Computed values

1. K2UF6 [P-62m], (10-10) surface, 22.7 Å film: DFT (PBEsol) surface formation energy 0.29 J/m2